Formula  Case  Functional  Remark  Result
gaseous Re(O)Me  name: methyloxorhenium  G0W0@ωB97X-D3(BJ)//ωB97X-D3(BJ)  not checked against measurements  ionization energy of occupied level 7, counted from the highest, degenerate levels grouped 13.3 eV; ionization energy of occupied level 8, counted from the highest, degenerate levels grouped 13.4 eV; ionization energy of occupied level 9, counted from the highest, degenerate levels grouped 13.9 eV; ionization energy of occupied level 10, counted from the highest, degenerate levels grouped 13.9 eV; ionization energy of occupied level 11, counted from the highest, degenerate levels grouped 14.8 eV; ionization energy of occupied level 12, counted from the highest, degenerate levels grouped 15.0 eV
gaseous PF4  name: phosphorus tetrafluoride  G0W0@ωB97X-D3(BJ)//ωB97X-D3(BJ)  not checked against measurements  ionization energy of occupied level 7, counted from the highest, degenerate levels grouped 18.0 eV; ionization energy of occupied level 8, counted from the highest, degenerate levels grouped 18.4 eV; ionization energy of occupied level 9, counted from the highest, degenerate levels grouped 19.3 eV; ionization energy of occupied level 10, counted from the highest, degenerate levels grouped 20.0 eV; ionization energy of occupied level 11, counted from the highest, degenerate levels grouped 20.3 eV; ionization energy of occupied level 12, counted from the highest, degenerate levels grouped 23.3 eV
gaseous CoFCl2  name: dichlorofluorocobalt  G0W0@ωB97X-D3(BJ)//ωB97X-D3(BJ)  not checked against measurements  ionization energy of occupied level 7, counted from the highest, degenerate levels grouped 12.9 eV; ionization energy of occupied level 8, counted from the highest, degenerate levels grouped 12.9 eV; ionization energy of occupied level 9, counted from the highest, degenerate levels grouped 13.0 eV; ionization energy of occupied level 10, counted from the highest, degenerate levels grouped 13.8 eV; ionization energy of occupied level 11, counted from the highest, degenerate levels grouped 14.2 eV; ionization energy of occupied level 12, counted from the highest, degenerate levels grouped 14.6 eV
gaseous W(CO)3(PH3)  name: tricarbonyl(phosphine)tungsten  G0W0@ωB97X-D3(BJ)//ωB97X-D3(BJ)  not checked against measurements  ionization energy of occupied level 7, counted from the highest, degenerate levels grouped 14.3 eV; ionization energy of occupied level 8, counted from the highest, degenerate levels grouped 14.6 eV; ionization energy of occupied level 9, counted from the highest, degenerate levels grouped 14.7 eV; ionization energy of occupied level 10, counted from the highest, degenerate levels grouped 15.0 eV; ionization energy of occupied level 11, counted from the highest, degenerate levels grouped 15.0 eV; ionization energy of occupied level 12, counted from the highest, degenerate levels grouped 17.6 eV
gaseous TiCl2Br2  name: dibromodichlorotitanium  G0W0@ωB97X-D3(BJ)//ωB97X-D3(BJ)  not checked against measurements  ionization energy of occupied level 7, counted from the highest, degenerate levels grouped 12.8 eV; ionization energy of occupied level 8, counted from the highest, degenerate levels grouped 13.0 eV; ionization energy of occupied level 9, counted from the highest, degenerate levels grouped 13.5 eV; ionization energy of occupied level 10, counted from the highest, degenerate levels grouped 13.9 eV; ionization energy of occupied level 11, counted from the highest, degenerate levels grouped 24.4 eV; ionization energy of occupied level 12, counted from the highest, degenerate levels grouped 25.2 eV
gaseous Si(NEtMe)(OMe)3  name: (ethylmethylamino)trimethoxysilane  G0W0@ωB97X-D3(BJ)//ωB97X-D3(BJ)  -  ionization energy of occupied level 7, counted from the highest, degenerate levels grouped 12.4 eV; ionization energy of occupied level 8, counted from the highest, degenerate levels grouped 12.8 eV; ionization energy of occupied level 9, counted from the highest, degenerate levels grouped 13.2 eV; ionization energy of occupied level 10, counted from the highest, degenerate levels grouped 13.8 eV; ionization energy of occupied level 11, counted from the highest, degenerate levels grouped 14.0 eV; ionization energy of occupied level 12, counted from the highest, degenerate levels grouped 14.9 eV
gaseous W(CO)5(NCMe)  name: (acetonitrile)pentacarbonyltungsten  G0W0@ωB97X-D3(BJ)//ωB97X-D3(BJ)  not checked against measurements  ionization energy of occupied level 7, counted from the highest, degenerate levels grouped 14.9 eV; ionization energy of occupied level 8, counted from the highest, degenerate levels grouped 15.1 eV; ionization energy of occupied level 9, counted from the highest, degenerate levels grouped 15.4 eV; ionization energy of occupied level 10, counted from the highest, degenerate levels grouped 16.4 eV; ionization energy of occupied level 11, counted from the highest, degenerate levels grouped 17.0 eV; ionization energy of occupied level 12, counted from the highest, degenerate levels grouped 17.6 eV
gaseous Hf(OMe)4(PH3)  name: tetramethoxo(phosphine)hafnium  G0W0@ωB97X-D3(BJ)//ωB97X-D3(BJ)  not checked against measurements  ionization energy of occupied level 7, counted from the highest, degenerate levels grouped 14.2 eV; ionization energy of occupied level 8, counted from the highest, degenerate levels grouped 14.7 eV; ionization energy of occupied level 9, counted from the highest, degenerate levels grouped 14.8 eV; ionization energy of occupied level 10, counted from the highest, degenerate levels grouped 14.9 eV; ionization energy of occupied level 11, counted from the highest, degenerate levels grouped 15.1 eV; ionization energy of occupied level 12, counted from the highest, degenerate levels grouped 15.1 eV
gaseous GeF3Br  name: bromotrifluorogermane  G0W0@ωB97X-D3(BJ)//ωB97X-D3(BJ)  not checked against measurements  ionization energy of occupied level 7, counted from the highest, degenerate levels grouped 20.4 eV; ionization energy of occupied level 8, counted from the highest, degenerate levels grouped 26.1 eV; ionization energy of occupied level 9, counted from the highest, degenerate levels grouped 37.5 eV
gaseous MoCl3Br  name: bromotrichloromolybdenum  G0W0@ωB97X-D3(BJ)//ωB97X-D3(BJ)  not checked against measurements  ionization energy of occupied level 7, counted from the highest, degenerate levels grouped 13.1 eV; ionization energy of occupied level 8, counted from the highest, degenerate levels grouped 13.1 eV; ionization energy of occupied level 9, counted from the highest, degenerate levels grouped 13.4 eV; ionization energy of occupied level 10, counted from the highest, degenerate levels grouped 13.9 eV; ionization energy of occupied level 11, counted from the highest, degenerate levels grouped 14.0 eV; ionization energy of occupied level 12, counted from the highest, degenerate levels grouped 24.4 eV
gaseous IrCp(NMe3)  name: (cyclopentadienyl)(trimethylamine)iridium  G0W0@ωB97X-D3(BJ)//ωB97X-D3(BJ)  not checked against measurements  ionization energy of occupied level 7, counted from the highest, degenerate levels grouped 8.9 eV; ionization energy of occupied level 8, counted from the highest, degenerate levels grouped 9.3 eV; ionization energy of occupied level 9, counted from the highest, degenerate levels grouped 9.7 eV; ionization energy of occupied level 10, counted from the highest, degenerate levels grouped 11.3 eV; ionization energy of occupied level 11, counted from the highest, degenerate levels grouped 12.5 eV; ionization energy of occupied level 12, counted from the highest, degenerate levels grouped 12.9 eV
gaseous GeOCl2  name: dichlorooxogermanium  G0W0@ωB97X-D3(BJ)//ωB97X-D3(BJ)  -  ionization energy of occupied level 7, counted from the highest, degenerate levels grouped 14.1 eV; ionization energy of occupied level 8, counted from the highest, degenerate levels grouped 15.1 eV; ionization energy of occupied level 9, counted from the highest, degenerate levels grouped 18.1 eV